DFT results

Crystal	Symmetry	Method	Remark	Result
Na2MnI2Br2	Cmmm	r2SCAN+U+rVV10 shifted to the HSE06 gap	-	n (E ∥ a, λ = 589 nm) 1.94; RI at 589 nm (along b) 1.91; refractive index n in the crystallographic c direction at λ = 589 nm 1.96
Cr2NbV3(PO4)6	P1	r2SCAN+U	-	theoretical direct band gap 0.97 eV
DyNi2Si2	I4/mmm	r2SCAN meta-GGA	-	G 78.2 GPa; modulus of elasticity 200 GPa; Poisson's ratio 0.28; theoretical density 7.59 g/cc; inverse volume compressibility 148 GPa; A^U 0.18
ThCr2Si2-type SmCo2P2	-	r2SCAN meta-GGA	-	L* value 75; colour parameter a* -1; CIELAB b* (+ yellow, − blue) 5; C*ab 5
Y2Sc2Sn2C	I4/mmm	r2SCAN meta-GGA	-	Vzz at the Y nucleus -7.47 ×10²¹ V/m²; Y-site field-gradient asymmetry parameter 0.00; Vzz at the Sc nucleus -10.3 ×10²¹ V/m²; Sc-site field-gradient asymmetry parameter 0.04; Sc quadrupolar coupling constant CQ (absolute value) 54.7 MHz; highest zero-field quadrupole resonance frequency of the Sc nuclei 11.7 MHz
Mn2FeSn	Imm2	r2SCAN meta-GGA	metallic, and in good metals electrons carry most of the heat	bulk-to-shear modulus ratio 2.08; longitudinal elastic wave velocity (vl) 4.45 km s⁻¹; sound velocity vT (shear mode) 2.41 km s⁻¹; Debye-averaged speed of sound 2.69 km s⁻¹; Debye temperature TD 322 K; minimum lattice thermal conductivity 0.83 W/m·K
Ba4Sn9Bi3	P63/mmc	r2SCAN meta-GGA	-	N(EF) including spin-orbit coupling 0.47 per eV per atom
Sr2CoIrO6	P-1	r2SCAN+U shifted to the HSE06 gap	-	static refractive index n(0) 2.77; electronic dielectric constant 7.65; refractive index at 589 nm 2.62; long-wavelength Δn 0.158; Δn(589 nm) 0.264; direct optical absorption onset E_onset at 1 μm⁻¹ 1.54 eV